Computed values

Q: What does r2SCAN on HSE06 geometries give for the Ti-H pair (Ti_Hf–H_i) in ferroelectric orthorhombic HfO2 (charge -3, spin 1, about C1 symmetry, nucleus: Hf with 7 O at 2.06 to 2.23 Å, 3.37 Å from the atom with the most spin) (remark: hardly checked against measurements for such a metal; the electron may be partly the host's own; the isotropic part lacks core polarization)?
A: The isotropic ¹⁷⁷Hf hyperfine coupling a is 2.21 MHz and the axial ¹⁷⁷Hf hyperfine coupling b (A∥ = a + 2b) is 0.15 MHz.

Q: What does r2SCAN on r2SCAN+rVV10 geometries give for a surface O atom (bonded to H and Si, and to Zr of the adsorbate; level with the adsorbate-free surface's top heavy atom) beside intact adsorbed Zr(OiPr)4 on (101)-oriented α-cristobalite SiO2 with a single-silanol surface concentration of 4.9 × 10¹⁴ cm⁻² (coverage = 0.61/nm2) (remark: at best metastable, as a reacted form is lower)?
A: The Bader charge of O (ground state) is -1.49 e and the Bader charge of O (with the core hole, counting its charge) is -0.91 e.

Q: What does RPBE//rev-vdW-DF2 give for Mo(N(CH3)2)4 adsorbed on Mo(110) precovered with 5.7 CH3 per nm² (periodic surface cell of 1.75 square nanometres) (remark: the same calculation in rev-vdW-DF2 missed its lab check on clean surfaces; an adsorbed state may be short-lived)?
A: The change in adsorption energy from the clean surface (positive if weaker) is 3.99 eV.

Task: estimate the r2SCAN+rVV10 result for a free-standing (0001) film of 4 cation layers cut from hexagonal (P-3m1) La2O3 (indexed on a 3.9 × 3.9 × 6.1 Å cell, 2×2 cell, with 3 HF taken up on each face per 53 Å² cell) (remark: not checked against measurements; the film left that phase as it relaxed, and what it became depends on the search; the phase may yet survive in DFT).
Answer: spacing between cation layers 1 and 2 (counted from the surface, mean of both faces) 3.319 Å and spacing between cation layers 2 and 3 (counted from the surface, mean of both faces) 3.154 Å

Q: What does DFT (PBEsol) give for N atom adsorption on the (111) surface of Rh [Fm-3m] (step-bound N* with 1 Rh_edge, 1 Rh_terrace and 2 Rh_foot as bonded neighbors, 1 N* per 8.0 Å of close-packed B step (triangular microfacet), unreconstructed vicinal (332), 12.3 Å terraces) (remark: converged only to about 0.04 eV)?
A: The change in the work function from the clean surface's is 0.10 eV.

Task: estimate the r2SCAN+rVV10 result for a loss peak (mostly the N-H stretch of hydrogen-bonded NH bonded to C and Si) in the infrared difference spectrum (after less before, reacting groups only, field normal to the surface, 20 cm-1 line width) of the step O-SiH2(NHtBu)* + H2O → O-SiH2(OH)* + tBuNH2 (earlier: SiH2(NHtBu)2 binds at O-H and loses NHtBu as tBuNH2) on amorphous InGaZnO4 surface with 6.9 OH groups per nm² (slab model with a cell area of 1.2 nm²) (remark: not checked against measurements; one small patch, and a learned potential made the glass; the product may have lower forms).
Answer: infrared intensity lost (per cell, as that of one line of the same height) 82 km/mol

Task: estimate the RPBE result for near-interface oxygen vacancy in a-La2O3/a-SiO2 (0.3 Å into the amorphous SiO2 from interface 1, total charge 0, reaction: the O vacancy + H2 → 2 H on its cations) (remark: one path at one site in one model; the H2 is bound to the site; the start is hardly a minimum; not checked against measurements).
Answer: forward barrier 0.06 eV and reaction energy (final less initial state) -0.70 eV

Q: What does rev-vdW-DF2//r2SCAN+rVV10 give for the removal of one surface atom as TiF4(g) on fluorinated rutile TiO2 (110) surface in reconstructed form, terminal and bridging F present, with 3.5 O per nm² replaced by 2 F each (in-plane supercell area: 1.15 nm2) (remark: not checked against measurements; a rebuilt layer, which a real surface needn't reach; an upper bound; sensitive to the slab's thickness)?
A: The removal energy (at the easiest site found, with any ligands taken from the surface) is 2.84 eV.

Q: What does r2SCAN with half a core hole give for an O atom (neighbours Zn at 1.91 Å (which has 4 O), Zn at 1.93 Å (4 O), In at 2.15 Å (5 O); 3.14 Å from the defect) at an O vacancy (charge +2; the missing O was bonded to 1 In and 3 Zn; nearest metals Zn at 2.5 Å, In at 2.8 Å, Zn at 2.9 Å, Zn at 3.0 Å and Zn at 3.1 Å) in amorphous InZnO_x (In/Zn = 1/2) (remark: such values missed their lab check; a learned potential made the glass)?
A: The shift of the onset of the O K-edge absorption (relative to the same atom without the defect) is -0.17 eV and the shift of the centroid of the O K-edge absorption (relative to the same atom without the defect) is 0.17 eV.

Q: What does PBEsol on rescaled r2SCAN geometries give for a freestanding 0.8-nm-thick (10-10)-oriented thin film of Pt2Al3 [P-3m1] (7 atomic planes, both outermost planes Al, [0001] transport at 300 K) (remark: not checked against measurements)?
A: The ballistic conductance per width is 2.36 G₀/nm, the ballistic conductance per cross-sectional area is 0.228 ×10¹⁵ S/m², the ratio to the bulk's ballistic conductance per area is 0.691 and the ratio to the bulk's conductivity (at the same constant relaxation time) is 0.562.

Q: What does binary-encounter-Bethe (BEB) theory on G0W0 levels//ωB97X-D3(BJ) give for gaseous TiH3(SH) (name: trihydrido(sulfanyl)titanium) (remark: not checked against measurements)?
A: The peak total electron-impact ionization cross section is 9.48 Å² and the electron energy at the peak of the ionization cross section is 65 eV.

Task: estimate the HSE06 on r2SCAN geometries result for an O atom (bonded to 2 In and 1 Ga; 2.88 Å from the defect) at interstitial H (charge -1; as H on metal; nearest metals In at 1.8 Å, In at 2.1 Å, Ga at 2.7 Å, Ga at 2.8 Å and In at 3.2 Å) in a-InGaZnO (In:Ga:Zn = 2:3:1) (remark: such values missed their lab check; a learned potential made the glass; the structure isn't a minimum in HSE06; usually not the lowest form at this charge; includes a lasting rearrangement of the glass).
Answer: quadrupole coupling C_Q of ¹⁷O 4.99 MHz